Computed values

Crystal & Space group & Case & Method & Remark & Result \\
\hline
diamond cubic elemental silicon & Fd-3m & $\mathrm{W_{Si}}$ center, charge -1, spin 1/2, about D2d symmetry, nucleus: Si with 4 Si at 2.36 Å, 6.66 Å from the atom with the most spin, mean of 8 alike & PBEsol on HSE06 geometries & - & integrated spin magnetization in the atom's Voronoi volume 0.000 electrons \\
a CuInP2S6-type monolayer of CuYP2S6 & - & relaxed from a polar start, dipole pointing up & r²SCAN+rVV10 & not checked against measurements; another form is lower than the polar one & thickness between the outermost atomic planes 3.40 Å; out-of-plane 2D polarization (positive upward) 4.3 pC/m; ΔV (vacuum above minus vacuum below) 0.486 V \\
an O vacancy with added NH near the interface of amorphous La2O3 on amorphous SiO2 & - & 1.8 Å into the amorphous La2O3 from interface 1 & HSE06 & one site in one model; shallow levels aren't counted; the passivant doesn't stay bonded at the defect; includes a wider rearrangement of the stack; a more oxidized form may be more stable; its depth differs with its charge & most stable defect charge state with the Fermi energy at the amorphous La$_{2}$O$_{3}$ valence-band edge 6 e; equilibrium defect charge in the n-type limit, E$_{F}$ = E$_{C}$ of amorphous La$_{2}$O$_{3}$ -2 e \\
equilibrium [Cd(H$_{2}$O)$_{7}$]²⁺ + C$_{10}$H$_{12}$N$_{2}$O$_{8}$⁴⁻ ⇌ [Cd(C$_{10}$H$_{12}$N$_{2}$O$_{8}$)(H$_{2}$O)]²⁻ + 6 H$_{2}$O in aqueous solution & - & ligand, in any protonation state: ethylenediaminetetraacetate & ωB97M-V/C-PCM//B3LYP-D4 with no outer waters & the same calculation in ωB97M-V/SMD missed its lab check & log10 of the complex formation constant at 25 °C 53.8 \\